An O atom (bonded to 2 In, 1 Ga and 1 Zn at 1.86 to 2.53 Å) in amorphous 3:1:1 indium-gallium-zinc oxide (defect-free, quenched sample 7) was studied in r2SCAN (remark: such values missed their lab check; a learned potential made the glass), where its oxygen-17 quadrupolar coupling C_Q equals 2.24 MHz and its asymmetry parameter of the nuclear quadrupole interaction equals 0.64. Within r2SCAN+rVV10, the band of the antisymmetric N-H stretch of hydrogen-bonded NH2 bonded to Si (one mode per cell) at the reacting site before the step N-H* + SiMe3(NMe2) → N-SiMe3* + HNMe2 on amorphous Si₃N₄ with 4.3 NH₂/nm² and 4.3 NH/nm² (1.2 nm² cell) (remark: such values missed their lab check in r2SCAN+rVV10; one small patch, and a learned potential made the glass) is found to have a harmonic wavenumber of 3643 cm⁻¹ and a harmonic frequency of the deuterated isotopologue (D replacing H) of 2690 cm⁻¹. Within r2SCAN, an O atom (bonded to 1 In, 1 Ga and 1 Zn; to 1 In, 1 Ga and 2 Zn without the defect; 3.83 Å from the defect) at interstitial H (charge +1; as a hydroxyl; nearest metals Ga at 2.5 Å, Ga at 2.5 Å, In at 2.8 Å, In at 2.8 Å and Ga at 3.2 Å) in amorphous InGaZnO₄ (a-InGaZnO₄) (remark: such values missed their lab check; a learned potential made the glass; includes a lasting rearrangement of the glass) is found to have an oxygen-17 quadrupolar coupling C_Q of 4.62 MHz and an asymmetry parameter of the nuclear quadrupole interaction of 0.78. An O atom (bonded to 2 In and 2 Zn; 3.70 Å from the defect) at interstitial H (charge +1; as a hydroxyl; nearest metals Zn at 2.4 Å, Zn at 2.5 Å, Zn at 2.5 Å, Zn at 2.7 Å and In at 3.2 Å) in amorphous In-Ga-Zn oxide (In:Ga:Zn = 1:1:4) was studied in LAK on r2SCAN geometries (remark: such values missed their lab check; a learned potential made the glass), where its oxygen-17 quadrupolar coupling C_Q equals -2.54 MHz. Re adatom on a free-standing 1H-NbS₂ monolayer with a V_S2 column vacancy (top and bottom S of the same column missing) (where it lands, in a periodic sheet of 46 atoms) was studied in rev-vdW-DF2, where its electron work function at the surface on the atom's side equals 5.90 eV. Within r2SCAN, an In atom (neighbours O at 2.05, 2.08, 2.09 and 2.09 Å; nearest metal Zn at 3.15 Å; 4.49 Å from the defect) at an O vacancy with one H 3.6 Å away (charge 0; as H on metal; the missing O was bonded to 1 In, 1 Ga and 1 Zn; the metals nearest to the vacant site are In at 1.9 Å, In at 2.0 Å, In at 2.1 Å, In at 3.3 Å and In at 3.8 Å) in amorphous 2:1:2 indium-gallium-zinc oxide (remark: not checked against measurements; a learned potential made the glass; this method's Ga and In couplings were 30 to 70% too small in two measured radicals; the isotropic part lacks core polarization; this form is never the stable one in HSE06) is found to have an isotropic hyperfine parameter a for In-115 of 125 MHz, a ¹¹⁵In HFCC (smallest-magnitude principal component) of 122 MHz, a principal value of A(¹¹⁵In) with the second-largest magnitude of 123 MHz and a ¹¹⁵In A-tensor principal value (largest by absolute value) of 131 MHz. A Ga atom (bonded to 4 O; 3.45 Å from the defect) at an O vacancy holding one H (charge -1; as H on metal; the missing O was bonded to 3 Ga; nearest metals Ga at 1.6 Å, Ga at 1.7 Å, Ga at 2.1 Å, Ga at 3.4 Å and Ga at 3.5 Å) in amorphous In-Ga-Zn oxide (In:Ga:Zn = 1:4:1) was studied in HSE06 on r2SCAN geometries (remark: such values missed their lab check; a learned potential made the glass; metals trap two of the electrons, and in HSE06 such forms are almost never as stable as charge +1; the sign means little, as η is near 1), where its ⁷¹Ga C_Q equals 9.7 MHz. Within transition-state theory on RPBE//r2SCAN+rVV10, the reaction CH2* → CH* + H* (decomposition of an adsorbed fragment; the group's H moves to a surface Ge atom that is three or more bonds from its site) bridging neighbouring atoms of two dimers in one row (Ge and Ge) on otherwise clean Si(001)-2×1, with its top layer of Ge (2.36 nm² cell) (remark: r2SCAN+rVV10 missed its lab check on barriers; a state with two lone dangling bonds may have a lower, spin-polarized form; the surface rearranged as it relaxed) is found to have a common logarithm of the barrier-crossing rate coefficient in s⁻¹ at 400 °C of -3.5, a common logarithm of the barrier-crossing rate coefficient in s⁻¹ at 600 °C of 0.4, a common logarithm of the barrier-crossing rate coefficient in s⁻¹ at 800 °C of 2.8 and a common logarithm of the barrier-crossing rate coefficient in s⁻¹ at 1000 °C of 4.5. Ti solute at the Rh(111)∥bcc-Ta(110) CSL interface (one solute atom per 0.75 nm², matched at 6:5 surface cells, rotated by 19.5°, Ta strained by -0.4% and -2.4%) was studied in r2SCAN (remark: this method missed its lab check; an idealized interface, with no sites tried inside the Ta; the host has moments that may be an artifact; the conductor would break within itself first), where its change in ideal work of separation per segregant atom, Rice-Wang thermodynamic model, segregant on the Ta fracture surface (negative if embrittling) equals 2.95 eV and its ΔW_sep per unit area, solute staying with the Ta slab on separation equals 0.63 J/m2. Within r2SCAN, the point defect N_O in cubic Sc₂O₃ [Ia3̄, No. 206] (net spin 1 μB at charge +4 and 2 μB at charge +3, in a metastable form at charge +3) (remark: it has rearranged away from the named sites; one charge is never the lowest (negative U); a lower electronic state was found; such barriers missed their lab check, and real ones can be far lower) is found to have an electron capture barrier from Marcus theory (initial charge state +4) of 0.15 eV, a hole capture barrier Eb (classical, CCD, initial charge state q = +3) of 0.56 eV and a non-radiative hole-capture barrier by Marcus theory, starting from charge state +3 of 0.54 eV. Within r2SCAN-D4/SMD//B3LYP-D4, aqueous-phase scission of the gallium–nitrogen bond in Ga(NH₂)₂(NH₃)-NHGa(NH₂)₂(NH₃) (a molecular model for GaN) by the F⁻ ion (3 further explicit waters, etchant at 1 mol/L, a path on which the metal first binds the new group) (remark: this method missed its lab check; the metal has fewer neighbors than in many solids, so may react far more easily than its film; the metal may hold too few waters; ωB97M-V's barriers on metals are below measured ones; forms with a further bridge, which can be much lower, were left out) is found to have an overall free-energy barrier ΔG‡ (25 °C, largest climb from the reactants or any earlier minimum) of 52.8 kJ/mol and a common logarithm of the transition-state theory (TST) rate per bond per second in 1 molar etchant at 25 °C of 3.5. A nearest-neighbor Zr_Hf–La_Hf pair in monoclinic HfO₂ (charge 0, spin 1/2, about C1 symmetry, nucleus: Hf with 7 O at 2.02 to 2.46 Å, 2.04 Å from the atom with the most spin) was studied in HSE06 (remark: the isotropic part lacks core polarization), where its isotropic component of the ¹⁷⁷Hf hyperfine tensor equals -22.6 MHz and its dipolar ¹⁷⁷Hf hyperfine coupling constant T (A∥ = a_iso + 2T) equals -0.96 MHz. Within r2SCAN+rVV10//rev-vdW-DF2, Ru(dmpd)2 adsorbed on Ru(10-11) (dmpd: 2,4-dimethylpentadienyl) (remark: the same calculation in rev-vdW-DF2 missed its lab check) is found to have a ΔE_ads (negative for stable adsorption) of -2.33 eV. Within r2SCAN-D4//ωB97X-D3(BJ), the reactant complex of the gas-phase abstraction Ta(CH3O)5 + Cl → Ta(CH3O)4(HCHO) + HCl (doublet) (remark: not checked against measurements) is found to have an enthalpy relative to the separated reactants at 298 K of -115.4 kJ/mol. A nearest-neighbor S_O–S_O pair in alpha-quartz SiO₂ [P3₂21, No. 154] (charge +1, spin 1/2, about C2 symmetry, nucleus: O with 2 Si at 1.60 to 1.63 Å, 3.06 Å from the atom with the most spin, mean of 2 alike) was studied in r2SCAN on HSE06 geometries, where its ¹⁷O quadrupolar coupling constant CQ equals -4.96 MHz and its Voronoi atomic spin population ρ equals 0.008 electrons. Within binary-encounter-Bethe (BEB) theory on G0W0 levels//ωB97X-D3(BJ), gaseous Co(CF3)(CO)4 (name: tetracarbonyl(trifluoromethyl)cobalt) (remark: not checked against measurements) is found to have a kiz (Maxwellian, Te = 2 eV) of 2.5e-16 m³/s, a kiz (Maxwellian, Te = 3 eV) of 2.1e-15 m³/s, a kiz (Maxwellian, Te = 5 eV) of 1.5e-14 m³/s and a kiz (Maxwellian, Te = 10 eV) of 9.8e-14 m³/s. Ir migration by the vacancy mechanism in TaC [Fm-3m] (on Ta's site, paired with a vacancy of Ta) was studied in r2SCAN (remark: not checked against measurements), where its binding energy of the solute–vacancy pair (positive values mean binding) equals 0.40 eV. the reaction Rh(MeCp)(chd)* → Rh(MeCp)* + chd* on Rh(111) precovered with 5.7 NH per nm² (1.57 nm² cell, chd: 1,3-cyclohexadiene) was studied in r2SCAN+rVV10//rev-vdW-DF2 (remark: the same calculation in rev-vdW-DF2 missed its lab check on clean surfaces' barriers; DFT didn't follow the whole path; the slab's lower magnetic state isn't used; it binds differently on the clean surface; the clean surface's value is doubtful), where its ΔETS relative to the clean surface (gas-phase reference for both) equals 1.16 eV. A surface Ti atom (bonded to 2 F and 4 O, and to N of the adsorbate; 1.3 Å below the adsorbate-free surface's top heavy atom) beside intact adsorbed pyridine on fluorinated (101) surface of anatase TiO₂ carrying 5.2 terminal (singly bonded) and 5.2 bridging F per nm² (coverage 0.86 per nm²) was studied in PBEsol ΔSCF on r2SCAN+rVV10 geometries (remark: its lab check passed, but had no case like this; its calibration, in a metal, may not carry over; less sure, as electrons probably drifted into a level that the hole pulls down; less sure for a transition metal in a compound), where its Ti 2p3/2 core-level binding energy (CLBE, from the surface's pre-adsorption vacuum level, aligned to one measured peak) equals 465.13 eV. interstitial Ti in amorphous LaAlO₃ (mean over cells' lowest sites) was studied in PBEsol on r2SCAN geometries (remark: not checked against measurements; a learned potential made the glass; charge or spin leaves the guest in some cells), where its charge-state transition level (2+/+) referenced to the VBM equals 3.22 eV. the sublimation Ga2(NHtBu)2(NMe2)4(s) → Ga2(NHtBu)2(NMe2)4(g) (molecular crystal, space group P21/c, 2 formula units per primitive cell, hypothetical packing copied from the Al analogue) was studied in r2SCAN+rVV10//rev-vdW-DF2 (remark: the same calculation in rev-vdW-DF2 missed its lab check on differences between like compounds), where its static sublimation energy without vibrational contributions equals 146.0 kJ/mol and its molar enthalpy of sublimation at T = 298 K, taken as the electronic sublimation energy minus 2RT equals 141.1 kJ/mol. Within r2SCAN, interstitial Mn in hexagonal La2O3 [P-3m1] is found to have a nearest-neighbour Mn–O distance, charge state -2 of 1.87 Å. Within r2SCAN+rVV10, the etch step *TaOF + *F → TaOF2(g) (the Ta is an adatom, and takes F from the terrace) on Ta(110) bearing 3.3 terrace F per nm² (1.23 nm² cell) (remark: not checked against measurements; its electronic state is in doubt) is found to have a reaction energy to the adsorbed products, before desorption of 0.89 eV. Within LAK on r2SCAN geometries, an O atom (bonded to 2 Ga and 1 Zn; 3.14 Å from the defect) at an O vacancy (charge 0; the missing O was bonded to 1 In and 2 Zn; nearest metals Zn at 1.6 Å, Zn at 1.6 Å, In at 2.1 Å, Zn at 2.8 Å and In at 3.0 Å) in amorphous 1:1:2 indium-gallium-zinc oxide (remark: such values missed their lab check; a learned potential made the glass) is found to have an oxygen-17 quadrupolar coupling C_Q of 5.61 MHz. the gas-phase ion-pair formation e⁻ + PMe2(OiPr) → PMe2⁻ + OiPr⁺ (rearranged) + e⁻ was studied in PBE0-D3(BJ)//ωB97X-D3(BJ) (remark: not checked against measurements), where its thermochemical reaction threshold ΔE(0 K) equals 8.64 eV. Within r2SCAN, a nearest-neighbor Cl_O–C_O pair in α-Al₂O₃ (in its lowest form at each charge) (remark: not checked against measurements) is found to have a relaxation volume of the defect with charge +1, electron chemical potential at the VBM of 16.5 Å^3, a relaxation volume for q = +1, EF at the CBM of 24.4 Å^3, a sensitivity of the defect formation energy to biaxial tensile strain in the (001) plane, charge state +1, electron chemical potential at the VBM of -378 meV/%, a strain derivative of the defect formation energy for uniaxial stress along [100] (tensile strain positive), charge state +1, EF at the VBM, minimum over defect orientations of -150 meV/% and a max ∂E_form/∂ε for [100] uniaxial stress, tension positive, maximum taken over orientations, charge state q = +1, εF = VBM of -108 meV/%. Within HSE06+rVV10 on r2SCAN+rVV10 geometries, one Re atom on suspended single-layer 1H-MoSe₂ with a vacancy cluster of one Mo plus its six nearest-neighbour Se atoms (remark: the same calculation in r2SCAN+rVV10 missed its lab check; includes a lasting relaxation of the sheet; the empty opening is metastable; a lower state that displaces an atom of the sheet isn't counted) is found to have an E_bind at the most favourable binding site, free-atom reference, positive when bound of 6.55 eV and an energy of the lowest-energy site referenced to the adatom on the pristine sheet of -5.54 eV. Within r2SCAN+rVV10, a C atom (bonded to 3 H and N; C-N 1.46 Å) of intact adsorbed Zr(NMe2)4 on bare monoclinic-phase ZrO₂ (1̄11) substrate (coverage 0.75 per nm²) (remark: at best metastable, as a reacted form is lower) is found to have a distance from C to its nearest bonded H neighbour of 1.10 Å, a largest bonded C–H distance of 1.11 Å and a height z (z = 0 at the top heavy atom of the adsorbate-free surface) of 1.3 Å. Within transition-state theory with Eckart tunneling on r2SCAN-D4//ωB97X-D3(BJ), the gas-phase protolysis VCl4 + N2H4 → V(NH2NH)Cl3 + HCl (remark: the same calculation in ωB97M-V missed its lab check on rates; overstated, as the saddle lies below the reactants) is found to have a base-10 logarithm of the limiting high-pressure rate constant k∞ in cm³ molecule⁻¹ s⁻¹ at 100 °C of -10.1, a base-10 logarithm of the limiting high-pressure rate constant k∞ in cm³ molecule⁻¹ s⁻¹ at 200 °C of -11.0, a base-10 logarithm of the limiting high-pressure rate constant k∞ in cm³ molecule⁻¹ s⁻¹ at 300 °C of -11.5 and a base-10 logarithm of the limiting high-pressure rate constant k∞ in cm³ molecule⁻¹ s⁻¹ at 400 °C of -11.9. Within r2SCAN, a nearest-neighbor P_N–Li_Ga pair in GaN (charge -2, atom: Ga with 3 N at 1.96 Å and 1 P at 2.19 Å, 2.2 Å from the defect) is found to have a ground-state q_Bader(Ga) of 1.38 e and a Ga Bader charge variation ΔQ with respect to the perfect lattice of -0.23 e. The point defect Ag_Cd in CdTe (charge -1, atom: Te with 1 Ag at 2.79 Å and 3 Cd at 2.80 Å, 2.8 Å from the defect) was studied in HSE06 ΔSCF on r2SCAN geometries (remark: such values missed their lab check, which had only other elements), where its Te 3d core-level shift relative to the perfect crystal equals -0.51 eV. Within HSE06, a nearest-neighbor W_Hf–La_Zr pair in HfZrO₄ [Pc, No. 7] (polar orthorhombic phase, Hf and Zr in alternate (001) planes, charge -2, spin 3/2, about C1 symmetry, nucleus: Hf with 7 O at 2.04 to 2.25 Å, 3.41 Å from the atom with the most spin) (remark: hardly checked against measurements for such a metal; the isotropic part lacks core polarization) is found to have a ¹⁷⁷Hf A-tensor eigenvalue of smallest magnitude of 3.58 MHz, an intermediate-magnitude principal value of the ¹⁷⁷Hf hyperfine tensor of 3.88 MHz and a ¹⁷⁷Hf principal hyperfine coupling constant (largest in magnitude) of 4.25 MHz.